DFT results

free-standing HfO₂ slab (parent phase: polar orthorhombic Pca21, orientation: (101), cation layers: 8), polar axis c, with 4 H2O taken up on each face and 1 × (H⁺ taken off on the positive face and H⁺ added on the negative face) per 36 Å² cell by r2SCAN+rVV10 (remark: not checked against measurements) → average bond length d_avg in cation layer 1 counted from the face on the positive side of the polarization 2.096 Å, average bond length d_avg in cation layer 2 counted from the face on the positive side of the polarization 2.155 Å, average bond length d_avg in cation layer 3 counted from the face on the positive side of the polarization 2.129 Å, average bond length d_avg in cation layer 4 counted from the face on the positive side of the polarization 2.130 Å, average bond length d_avg in cation layer 5 counted from the face on the positive side of the polarization 2.131 Å, average bond length d_avg in cation layer 6 counted from the face on the positive side of the polarization 2.132 Å
a free-standing (001) film of 6 cation layers cut from tetragonal (P42/nmc) Hf0.5Zr0.5O2, indexed on a 3.6 × 3.6 × 5.2 Å cell, Hf and Zr in alternate planes, with 1 H2O taken up on each face per 26 Å² cell by r2SCAN+rVV10 (remark: not checked against measurements; the film left that phase as it relaxed, and what it became depends on the search; sensitive to the arrangement of H) → mean cation–anion bond length in cation layer 1 (numbered from the higher-vacuum-level side) 2.110 Å, mean cation–anion bond length in cation layer 2 (numbered from the higher-vacuum-level side) 2.134 Å, mean cation–anion bond length in cation layer 3 (numbered from the higher-vacuum-level side) 2.139 Å, mean cation–anion bond length in cation layer 4 (numbered from the higher-vacuum-level side) 2.139 Å, mean cation–anion bond length in cation layer 5 (numbered from the higher-vacuum-level side) 2.135 Å, mean cation–anion bond length in cation layer 6 (numbered from the higher-vacuum-level side) 2.114 Å
freestanding (110)-oriented cubic Fm-3m ZrO₂ thin film with a thickness of 8 cation layers, bare by r2SCAN+rVV10 (remark: not checked against measurements; the film left that phase as it relaxed, and what it became depends on the search) → mean bond length in cation plane 1 from each surface, averaged over both sides 2.110 Å, mean bond length in cation plane 2 from each surface, averaged over both sides 2.144 Å, mean bond length in cation plane 3 from each surface, averaged over both sides 2.124 Å, mean bond length in cation plane 4 from each surface, averaged over both sides 2.155 Å